Simulation summary

formula & symmetry & system & method & remark & surface formation energy [J/m²] \\
\hline
tetragonal Hf$_{2}$Si (dihafnium silicide) & I4/mcm & (1 0 0) slab, t$_{film}$ = 6.5 Å & HISS & doubtful: it includes the strain energy of another functional's geometry & 2.91 \\